DFT results

The recoil ejection of F from the surface of clean Al(100) + 25.1 F/nm² (outermost F atom with 2 F-Al bonds to the surface, recoil along the outward surface normal, 1.27 nm² cell, 0 K) was studied in r2SCAN molecular dynamics (remark: not checked against measurements; the fragment may still share charge with the slab where its flight was stopped), where its estimated outward translational energy of the desorbed F atom after a recoil of 9.64 eV equals 0.12 eV.